First-principles data

We ran r2SCAN+U on PbFe2O4 (space group #40) and found that its average volume per atom is 15.7 Å³ per atom.

When CsNaZrF6 (space group Cmc21) is calculated with r2SCAN meta-GGA, the average volume per atom is 19.1 Å³ per atom.

When LiNb3O2N2 (space group #194) is calculated with r2SCAN meta-GGA, the average volume per atom is 10.1 Å³ per atom.

We ran r2SCAN meta-GGA on Gd4Rh7Pb6 (space group #229) and found that its average volume per atom is 20.9 Å³ per atom.